Computed values

1. Eu2Ir3Ga9 [Cmcm]: r2SCAN energy of formation -0.66 eV/atom
2. AmPd2Au3 [P6/mmm]: r2SCAN energy of formation -0.50 eV/atom
3. Ti5Mn4Ru [P4/mmm]: r2SCAN energy of formation -0.27 eV/atom
4. C8H8N2OS [P-1]: r²SCAN+rVV10 energy of formation -0.14 eV/atom
5. InRuF6 [C2/m]: r²SCAN+rVV10 energy of formation -2.28 eV/atom
6. BaMgCoGa2 [P4/mmm]: r2SCAN energy of formation -0.25 eV/atom
7. Rb2LiGaBr6 [Fm-3m]: r²SCAN+rVV10 energy of formation -1.51 eV/atom
8. Ir2Se2BrCl [Pmm2]: r²SCAN+rVV10 energy of formation -0.42 eV/atom
9. C18H20MnN4O8 [P-1]: r²SCAN+rVV10 energy of formation -0.42 eV/atom
10. Nb6Ir7Al16 [Fm-3m]: r2SCAN energy of formation -0.80 eV/atom
11. TiW [P21/m]: r2SCAN energy of formation -0.01 eV/atom
12. NbW2Se4S2 [R3m]: r²SCAN+rVV10 energy of formation -0.82 eV/atom
13. BaSn2O3 [Pnn2]: r2SCAN energy of formation -1.95 eV/atom
14. KNaMg2P2 [P4mm]: r2SCAN energy of formation -0.77 eV/atom
15. NiIn3 [Cmcm]: r2SCAN energy of formation -0.08 eV/atom
16. C20H36I2N4NiO2 [P-1]: r²SCAN+rVV10 energy of formation -0.17 eV/atom